First-principles data

[HSE] wurtzite BeO (P63mc), S on O's site (remark: the host's gap may be too narrow): (0/2-) thermodynamic transition level above the valence band edge = 8.93 eV, (0/2-) thermodynamic transition level below the conduction band edge = 0.64 eV
[HSE] α-Al2O3 (R-3c, rhombohedral), interstitial Ru (Ru_i), net spin 0 μB at charge +2 and 1 μB at charge +1: (2+/+) thermodynamic transition level above the valence band edge = 5.38 eV, (2+/+) thermodynamic transition level below the conduction band edge = 2.73 eV
[r2SCAN+rVV10 with HSE06 band edges] tetragonal SnO, Ta substitutional on Sn (Ta_Sn) (remark: an unsure finite-size correction; spin-orbit coupling matters here, and is left out; less sure for a partly filled d or f shell; a charge may not be stable; this method missed its lab check): (2+/+) thermodynamic transition level above the valence band edge = 0.16 eV, (2+/+) thermodynamic transition level below the conduction band edge = 0.11 eV
[G0W0 from r2SCAN + r2SCAN relaxation energies] α-Si3N4, interstitial Fe (Fe_i) (remark: a lower state may be missing; less sure for a partly filled d or f shell; the host's gap may be too narrow; not converged with the cell's size; not checked against measurements): (2-/3-) thermodynamic transition level above the valence band edge = 5.71 eV
[DD-RSH-CAM] In4AsP3 (P-43m, cubic), B substitutional on P (B_P), an ordered alloy (remark: not converged with the cell's size): (0/-) thermodynamic transition level above the valence band edge = 0.22 eV, (0/-) thermodynamic transition level below the conduction band edge = 0.96 eV
[DD-RSH-CAM] rhombohedral Sb2Te3 (R-3m, rhombohedral), interstitial Ru (Ru_i) (remark: an unsure finite-size correction; a lower state may be missing; spin-orbit coupling matters here, and is left out; less sure for a partly filled d or f shell; this method missed its lab check): (+/0) thermodynamic transition level above the valence band edge = 0.12 eV, (+/0) thermodynamic transition level below the conduction band edge = 0.16 eV
[r2SCAN with HSE06 band edges] rhombohedral BaTiO3, As substitutional on Ba (As_Ba) (remark: the host's gap is unsure): (3+/+) thermodynamic transition level above the valence band edge = 0.44 eV, (3+/+) thermodynamic transition level below the conduction band edge = 3.52 eV
[rev-vdW-DF2] O on B's site beside Cl on N's site in free-standing monolayer h-BN (remark: the same atoms are lower as another defect; such values missed their lab check): (+/0) thermodynamic transition level above the valence band edge = 0.71 eV, vacuum-aligned ε(+1/0) = -5.26 eV, (0/-) thermodynamic transition level above the valence band edge = 2.37 eV, vacuum-aligned ε(0/-1) = -3.61 eV